Sc2Te3 [C2/c] by DFT (r2SCAN) → bulk modulus 41 GPa
La2TeSeHF [Imm2] by DFT-PBEsol → shear modulus (Hill average) 45.17 GPa, Young's modulus (Hill average) 113.3 GPa, highest zone-centre vibration of the computed cell 966.9 cm⁻¹, energy of mixing from La2TeSeH2 and La2TeSeF2 in the P-6m2 structure 5.324 meV/atom, Poisson's ratio (Hill average) 0.254, longitudinal speed of sound in a polycrystal 4.575 km/s
barium scandium iron oxide Ba2ScFeO6 [Fm-3m] by r2SCAN+SOC (remark: not the ground state) → largest spin moment on one atom 2.473 μB, largest orbital moment on one atom, in size 0.004 μB
BaNiPF [P4/nmm], -1.6% biaxial strain in the (001) plane by BEEF-vdW → density of states within about 0.2 eV of the Fermi level 0.441 states/eV per atom, energy relative to the unstrained cell 3.023 meV/atom, mean in-plane stress, positive in tension -1.586 GPa
Si2CGe [P63mc], -0.75% biaxial strain in the (0001) plane by DFT-PBEsol → density of states within about 0.2 eV of the Fermi level 0.227 states/eV per atom, energy relative to the unstrained cell 1.150 meV/atom, mean in-plane stress, positive in tension -1.478 GPa
Heusler ScCu2In, +2% biaxial strain in the (001) plane by hybrid DFT (HSE06) → density of states within about 0.2 eV of the Fermi level 0.288 states/eV per atom, mean Fermi velocity 7.310 10⁵ m/s, energy relative to the unstrained cell 4.915 meV/atom, mean in-plane stress, positive in tension 2.272 GPa
CsKScBiSe4 [P2/m] by r2SCAN+D3(BJ) → lowest optical phonon at the zone centre (negative if imaginary) 44.93 cm⁻¹, mean electronic relative permittivity 6.935, long-wavelength refractive index (mean over directions) 2.634
ScZrPd6 intermetallic [P4/mmm] by PET-OMat-S (machine-learned potential) → shear modulus (Hill average) 71.84 GPa, Young's modulus (Hill average) 186.7 GPa, elastic constant C11 265.1 GPa, elastic constant C12 78.09 GPa, elastic constant C13 122.4 GPa, elastic constant C33 221.7 GPa